formula	symmetry	system	theory	remark	result
MnFe2N	C2221	-	r2SCAN meta-GGA	-	calculated band gap 0.0 eV
LiYZr2O6	Pmn21	-	HSE06 hybrid DFT	-	calculated direct band gap 5.84 eV
CuMn2Ni7O10	C2/m, No. 12	-	r²SCAN+U	-	magnetic moment per atom 0.3 μB/atom
Sn2Mo3O8	P3m1	-	r²SCAN+rVV10	-	magnetic moment per atom 0.0 μB/atom
Bi5Ni5Sb3Th6	R3m, No. 160	-	r2SCAN meta-GGA	-	formation energy -0.6 eV atom⁻¹
Br2Cl3CuRb	C2/c, No. 15	-	r²SCAN+rVV10	-	mean atomic volume 28 A^3/atom
YRh2Ge2	I4/mmm	(103) surface	r2SCAN meta-GGA	-	surface energy σ 1.3 J m⁻²
UPtAs	P-3m1	-	r2SCAN meta-GGA	-	mean atomic volume 21 A^3/atom
FeLiMg2O4	I4/mmm, No. 139	-	r²SCAN+U	-	magnetic moment per atom 0.0 μB/atom
CaHf(BO3)2	R-3	-	DFT (PBE)	-	formation energy -2.9 eV atom⁻¹
C6Cl6	P-1, No. 2	-	r²SCAN+rVV10	-	calculated band gap 3.5 eV
Ag3Cs2F6	C2/m, No. 12	-	r²SCAN+rVV10	the magnetic order is undecided	highest magnetic moment on any atom 0.40 μB; μ_0M_s 0.06 T; spin polarization ratio at the Fermi energy (absolute value) 100 %; energy of the lowest non-ferromagnetic order relative to the ferromagnetic state 3.2 meV per magnetic atom
V2CoB5	Cmcm	-	r2SCAN meta-GGA	-	mean atomic volume 8 A^3/atom
CoLa2Mg	Pnma, No. 62	-	r2SCAN meta-GGA	-	magnetic moment per atom 0.1 μB/atom
I6LaTh	Pm, No. 6	-	HSE06 hybrid DFT	-	calculated band gap 0.0 eV
PtSnTe	Pca21	-	DFT (PBE)	-	mean atomic volume 24 A^3/atom